First-principles data

| Compound | Symmetry | Case | Method | Remark | Result |
|---|---|---|---|---|---|
| Y3InC | #221 | substitutional nitrogen on the carbon site, 12.5% N | r2SCAN meta-GGA | - | computed energy gap between occupied and unoccupied states 0.000 eV |
| Ga2SeS | #187 | substitutional bismuth on the sulfur site, 1 in 8 | r2SCAN+rVV10 | - | ΔE_sub 2.88 eV |
| boron phosphide (BP) | - | (10-10)-cut slab, about 8 Å thick, with Ga for the outermost B | DFT (PBEsol) | - | average nearest-neighbor distance 2.020 Å; height difference Δz between the highest and lowest atoms 7.688 Å; nearest-neighbor distance between a substituted site and the rest of the film 2.413 Å |
| Mg2H4MoWO10 | #1 | - | DFT (PBEsol) | doubtful: it includes the strain energy of another functional's geometry | formation energy referenced to the P-1 phases of MgH2MoO5 and MgH2WO5 0.059 meV/atom |
| RuIrGe2 | Pmn21 | - | DFT (PBEsol) | - | DOS within ~0.2 eV of E_F 0.356 states/eV per atom |
| GaB3P4 | P-43m | - | WC | - | B_0 139 GPa |
| WMo4 | Fmmm | (010) surface, 6.7 Å film | DFT (PBE) | - | DOS within ~0.2 eV of E_F 0.940 states/eV per atom |
| AuInTe2 | #160 | (11-20) surface plane, 9.3 Å film | BLYP | - | E_vac − E_VBM 4.81 eV |